Computed values

* Si0.09375Ge0.90625/ZnSe on Ge(110): HSE06+SOC hole barrier from the first layer into the second 1.53 eV, calculated first layer's gap 0.749 eV, calculated second layer's gap 2.32 eV
* junction between Al0.875In0.125N and AlN, pseudomorphic on AlN(10−10): HSE06+SOC (remark: this method failed a lab check: barrier for holes) hole barrier from the first layer into the second 0.238 eV
* junction between Ge and In0.125Al0.875P0.8125Sb0.1875, pseudomorphic on GaAs(110): HSE06+SOC hole barrier from the first layer into the second 1.10 eV, calculated first layer's gap 0.711 eV, calculated second layer's gap 1.74 eV
* junction between Na0.5K0.5TaO3 and CaHfO3, pseudomorphic on Na0.5K0.5TaO3(001): a dielectric-dependent hybrid+SOC hole barrier from the first layer into the second 0.114 eV, calculated first layer's gap 3.95 eV, calculated second layer's gap 6.72 eV